DFT results

| Crystal | Symmetry | System | Method | Remark | Result |
|---|---|---|---|---|---|
| clean ZrN(100) surface | - | ordered monolayer of the thiol C8H18S (R-SH → RS* + ½ H2, R = octyl), 4.77 × 10¹⁴ molecules/cm², 1 per cell | rev-vdW-DF2 | this kind of calculation missed its lab check; such changes were mostly too negative | ΔWF upon coating 0.88 eV |
| α-Ga2O3 | R-3c | B on Ga's site, charge +4, B relaxed off the site, no free-carrier scattering, 1e20 defects/cm³, averaged over directions | PBEsol (partly with r2SCAN force constants) + T-matrix and Boltzmann transport | the same calculation in r2SCAN missed its lab check on dopants that give free carriers; the defect's scattering is probably a little low; rough, as an atom is too loosely held to be harmonic | lattice thermal conductivity κ$_{L}$ at 300 K for a boundary mean free path of 20 nm 4.46 W m-1 K-1; lattice thermal conductivity κ$_{L}$ at 300 K for a boundary mean free path of 100 nm 5.85 W m-1 K-1; lattice thermal conductivity κ$_{L}$ at 300 K for a boundary mean free path of 1000 nm 7.46 W m-1 K-1 |
| the aqueous cleavage of the B-O bond of [BF3-OSiH3]⁻ (a cluster model of borosilicate glass) by acid hydrolysis with H3O⁺ | - | 3 further explicit waters, etchant at 1 mol/L, direct path with no adduct | PBE0-D3(BJ)/SMD//B3LYP-D4 | this method missed its lab check; the change with temperature is unreliable | log10 of the per-bond transition state theory rate in s⁻¹ at 80 °C in 1 M etchant -4.4; log10 of the per-bond transition state theory rate in s⁻¹ at 160 °C in 1 M etchant -2.5 |
| 3C-SiC | F-43m | C on Si's site next to C on Si's site, 3C polytype, charge +2, Cs symmetry, atom: the defect's C with the shorter distance to its nearest C, with 3 C as neighbours | r2SCAN meta-GGA | the structure may be metastable in r2SCAN | ω$_{E}$ (stiffest axis, all other atoms clamped) 895 cm-1; ν̃_E (intermediate-stiffness axis, all other atoms fixed) 743 cm-1; Einstein-oscillator wavenumber ν̃_E for one atom vibrating along its axis of smallest force constant in an otherwise rigid lattice 457 cm-1 |